Task: estimate the mBEEF result for AlGaMgSe2TeS (No. 1) (P1 order with 50% unlike pairs) (remark: doubtful: it includes the strain energy of another functional's geometry).
Answer: formation enthalpy -0.93 eV/atom

Q: What does GGA-PBEsol give for AlIn5As3Sb3 (No. 38)?
A: The formation enthalpy is 0.00 eV/atom.

Task: estimate the GGA-PBEsol result for Ga2Co2RhIrHf2 (No. 115).
Answer: formation enthalpy -0.65 eV/atom

Task: estimate the r²SCAN result for SnSi5 (No. 155).
Answer: formation enthalpy 0.10 eV/atom